| Compound | Space group | Case | Theory | Al K-edge energy at the first inflection point (full core hole) [eV] | Position of the lowest-energy peak in the aluminum K-edge X-ray absorption spectrum calculated with a full 1s core hole [eV] | Al K-edge XANES first-peak cross section (full core hole) [Mb] | Position of the aluminum K-edge absorption maximum in the full core-hole (FCH) approximation [eV] |
|---|---|---|---|---|---|---|---|
| Sr2LaAlGe2O9 | P3m1, no. 156 | element: Al, hole: whole | r2SCAN, with a whole hole | 1565.7 | 1566.2 | 0.173 | 1570.1 |